{"formula": "diamond cubic Si", "sg": "Fd-3m", "case": "(O_i + N_i) complex, Cs-symmetric defect, net charge +1", "xc": "r2SCAN", "mean bond length d_N–Si from the defect N to its 3 nearest Si atoms (64-atom host supercell, 1×1×1 k-mesh) [angstrom]": 1.736, "mean bond length d_O–Si from the defect O to its 2 nearest Si atoms (64-atom host supercell, 1×1×1 k-mesh) [angstrom]": 1.770, "total spin magnetic moment [Bohr magnetons]": 0}
{"formula": "epsilon-AuSn2", "case": "crystal structure from r²SCAN, cell edges a, b, c in order of increasing length", "xc": "LAK", "G/A (ballistic) across (111) [×10¹⁵ S/m²]": 0.264}
{"formula": "amorphous SiO2", "case": "reaction Si-O + NH3 → Si-NH2 + H-O of one molecule with one Si-O bond, at one 1.65 Å bond picked for a low transition state and for a low product, with the attacked Si bonded to 4 O, and the leaving O to 2 Si at an angle of 157° to the bond, in the product", "xc": "r²SCAN+rVV10", "remark": "a learned potential made the glass", "net Bader charge of the silicon atom under attack [e]": 3.23, "Bader charge of the leaving oxygen [e]": -1.51, "Bader charge of the molecule-derived N [e]": -1.62, "net Bader charge on the transferring H [e]": 0.66}
{"formula": "zinc-blende SiGe", "sg": "F-43m", "case": "B on Ge's site next to interstitial H, an ordered alloy, charge -1, spin 1/2, about C3v symmetry, nucleus: B with 1 H at 1.32 Å and 3 Si at 2.05 Å, part of the defect, 3.06 Å from the atom with the most spin", "xc": "r²SCAN on HSE06 geometries", "remark": "this charge is never the stable one; probably depends on the cell's size; in a test radical the isotropic part was over 25% off the all-electron value", "isotropic ¹¹B hyperfine coupling constant [MHz]": 78.4, "¹¹B anisotropic hyperfine constant b (A∥ = a + 2b) [MHz]": 7.66}
{"formula": "gaseous OsBr4", "case": "name: osmium tetrabromide", "xc": "binary-encounter-Bethe (BEB) theory on Hartree-Fock orbitals with an ωB97M-V threshold", "remark": "not checked against measurements; Hartree-Fock's electronic state may differ from DFT's; a ground state's spin is unsure", "total cross section for ionization by electron impact at 10 eV [Å²]": 0.352, "total cross section for ionization by electron impact at 12 eV [Å²]": 1.11, "total cross section for ionization by electron impact at 15 eV [Å²]": 3.70, "total cross section for ionization by electron impact at 20 eV [Å²]": 8.85, "total cross section for ionization by electron impact at 30 eV [Å²]": 15.0, "total cross section for ionization by electron impact at 50 eV [Å²]": 19.4}
{"formula": "Ti2AlC", "sg": "P63/mmc", "case": "migration of the ruthenium interstitial", "xc": "optB86b-vdW on r²SCAN geometries", "remark": "not checked against measurements", "Em in the (001) plane [eV]": 0.55, "upper limit on the migration energy for diffusion in all three dimensions [eV]": 7.19, "highest saddle-point energy along the Ru diffusion path relative to bulk Ru [eV]": 1.16}
{"formula": "isolated Rh adatom at an Mg-alloyed A-type step edge on Rh(111) (Mg in alternate edge sites)", "xc": "transition-state theory on RPBE with PBEsol's prefactor", "remark": "the same calculation in r2SCAN+rVV10 missed its lab check on barriers; the adatom is metastable, as it's lower once it enters or rearranges the surface; the added element's arrangement is assumed; the prefactor is assumed, and may be tenfold off; only a scale, as the barrier is under 3 kT", "interlayer mass-transport rate per path, exchange mechanism, downward, at 400 °C [s⁻¹]": 1.2e+11}
{"formula": "ZnO (hexagonal, P63mc) with 2.78% I occupancy on the O site (1.2×10²¹ cm⁻³)", "case": "periodic dopants in charge state q = 0, undoped lattice parameters from r2SCAN, w/o SOC", "xc": "HSE06 on r²SCAN geometries", "remark": "not checked against measurements", "number of free electrons per dopant atom": 1, "calculated undoped host band gap [eV]": 2.514}
{"formula": "InGaZnO4", "sg": "P2/m", "case": "Se_O center, cation-ordered structure, lowest-energy configuration for each charge state", "xc": "HSE06", "remark": "its two charges lie on unlike sites or axes; not checked against measurements", "Fermi level above EV at which the stable charge state changes between +2 and 0, for a hydrostatic volume change of -1.5% [eV]": 1.180, "Fermi level above EV at which the stable charge state changes between +2 and 0, for a hydrostatic volume change of +1.5% [eV]": 1.265, "ε(+2/0) − E_VBM at -2% biaxial (001) strain [eV]": 1.286, "ε(+2/0) − E_VBM at +2% biaxial (001) strain [eV]": 1.224, "(+2/0) charge transition level above the VBM at -1% strain under uniaxial stress along [100] [eV]": 1.217, "(+2/0) charge transition level above the VBM at +1% strain under uniaxial stress along [100] [eV]": 1.213}
{"formula": "solid Zn(C9H7N2)2 (C9H7N2 has SMILES c1ccc(-c2ccc[n-]2)nc1)", "case": "P41212 molecular crystal, primitive cell of 4 formula units", "xc": "rev-vdW-DF2", "remark": "this method missed its lab check on differences between like compounds; this functional's sublimation energies depend on the pseudopotentials", "E_sub (no ZPE or thermal corrections) [kJ/mol]": 146.5, "Δ_subH at 298 K (approximated by static Δ_subE − 2RT) [kJ/mol]": 141.6, "E(unrelaxed isolated molecule) − E(crystal per molecule) [kJ/mol]": 150.3, "negative of the intramolecular strain energy in the crystal [kJ/mol]": -3.8}
{"formula": "aqueous Si(OH)3-CH2SiH3 + OH⁻ reaction (Si-C bond broken, SiC or SiCO cluster model)", "case": "1 further explicit water, etchant at 1 mol/L, associative path", "xc": "DLPNO-CCSD(T)/CBS//B3LYP-D4 plus ωB97M-V/SMD solvation", "remark": "this method missed its lab check; with so few waters the separated reactants lie too high, so the etchant seems too reactive", "reactant-complex free energy at 25 °C, referenced to the free reactants [kJ/mol]": -24.1, "ΔG_TS1 referenced to the separate reactants (Si–O bond making and H transfer, T = 25 °C) [kJ/mol]": 30.9, "free energy ΔG of the reaction intermediate referenced to infinitely separated reactants (adduct, 25 °C) [kJ/mol]": 0.9, "Gibbs free energy of TS2 (Si–C bond cleavage with H transfer) relative to the separated reactants at 25 °C [kJ/mol]": 65.0, "Gibbs free energy change from the separated reactants to the product complex at 25 °C [kJ/mol]": -104.6}
{"formula": "In-Ga-Zn oxide (amorphous, 2:1:1 metal atomic ratio)", "case": "O atom (neighbours Zn at 1.89 Å (which has 4 O), Zn at 1.96 Å (4 O), In at 2.09 Å (5 O), Zn at 2.19 Å (5 O); 2.5 Å from the defect) at an O vacancy (charge +2; the missing O was bonded to 3 In and 1 Zn; nearest metals In at 2.1 Å, In at 2.4 Å, Zn at 2.5 Å, In at 2.8 Å and Zn at 3.1 Å), convolved with a 1 eV broadening function, energies calibrated on the observed peak of ZnO", "xc": "r²SCAN with a full core hole", "remark": "such values missed their lab check; a learned potential made the glass; includes a lasting rearrangement of the glass", "O K-edge NEXAFS peak position (5th of 5) [eV]": 547.2}
{"formula": "the reaction Mo(PhMe)* + O* → Mo(cyclo[C(CH2)CHCHCHCHCH])* + OH* on Mo(110)", "xc": "optB88-vdW//rev-vdW-DF2", "remark": "this method puts whole depositions too far uphill", "ΔE_rxn (species adsorbed separately) [eV]": 0.47}
{"formula": "aqueous [RuF(OH)5]²⁻", "case": "octahedral, triplet", "xc": "ωB97M-V/SMD//B3LYP-D4 with 12 explicit outer waters", "remark": "a species may have a lower form", "total IAO charge on the outer water molecules [e]": -0.70}
{"formula": "non-crystalline Si3N4 with areal densities of 4.3 fluorine atoms/nm² and 4.3 NH groups/nm²", "case": "etch step (*N)SiF3 + FNO(g) → *N(NO) + SiF4(g) (FNO breaking the last Si-N back bond; once the site has reacted with 2 HF), at the silicon atom originally bound to fluorine at 1.57, 1.58 and 1.58 Å and to nitrogen at 1.67 Å, with the 1.67 Å bond being cleaved, 1.16 nm² slab model", "xc": "rev-vdW-DF2//r²SCAN+rVV10", "remark": "not checked against measurements; its edge-sharing tetrahedra may be unusually reactive; one patch of a glass that a learned potential made; one site of one small amorphous model; the surface is metastable, as it has a lower form", "energy of the separated products relative to the separated reactants [eV]": -0.75, "energy change on forming the adsorbed products from the separated reactants [eV]": -1.11, "desorption energy E_des of the volatile product [eV]": 0.37}
{"formula": "reaction dmap* + H2O* → Hdmap* + OH* on Ni(111)", "case": "Hdmap: 1-dimethylamino-2-propanol, dmap: 1-dimethylamino-2-propoxide", "xc": "optB88-vdW//rev-vdW-DF2", "remark": "not checked against measurements", "ΔE_rxn (species adsorbed separately) [eV]": 0.37}